First-principles data

Crystal	Symmetry	Functional	Elastic constant (C24) [GPa]	Elastic constant (C25) [GPa]	Elastic constant (C26) [GPa]	Elastic constant (C34) [GPa]	Elastic constant (C35) [GPa]	Elastic constant (C36) [GPa]
Br₁₁Pa	P1̄	r²SCAN+rVV10	-1.6	-0.8	0.4	1.7	-3.4	-0.3